Computed values

Formula	Case	Method	Remark	Transition-state energy of a proton's move on adsorption (relative to the separated reactants) [eV]
rutile SnO₂(110) with 4.7 nm⁻² terminal OH and 4.7 nm⁻² bridging OH	reaction O-H* + MoF6 → O-MoF5* + HF, 1.29 nm² surface unit cell	rev-vdW-DF2//r2SCAN+rVV10	r2SCAN+rVV10 missed its lab check on barriers; a lower path may exist; a proton moves first, over the path's highest saddle; sensitive to the slab's thickness	-0.10
amorphous HfO2 with 6.7 OH per nm²	reaction MoOCl4 → MoOCl3* + Cl*, 1.19 nm² cell	r2SCAN+rVV10	this method missed its lab check on barriers; a lower path may exist; a proton moves first, over the path's highest saddle; one patch of a glass that a learned potential made	-0.42